## TiCrMnAl (F-43m), (110) surface, 8.4 Å film
DFT-r2SCAN results
remark: doubtful
mean density of states in a window of roughly ±0.2 eV centred on E$_{F}$: 0.664 states/eV per atom
spin polarisation of the electronic states near the Fermi level: -41.04 %
largest on-site spin moment: 3.638 μB

## HfV6Sn6 (P6/mmm), (10-11) surface, 12.4 Å film
r2SCAN+rVV10+SOC results
remark: doubtful: it includes the strain energy of another functional's geometry
surface energy: 1.75 J m⁻²